Simulation summary

Calculations on Zr$_2$Hf$_2$C$_3$As (space group R$\bar{3}$m, No. 166) with PET-MAD-S 1.6 (machine-learned potential) yield a volume of 14 Å³ per atom. Calculations on BiSbS3 (space group C2) (+3.6% biaxial strain in the (100) plane) with DFT-PBE yield a volume of 30 Å³ per atom.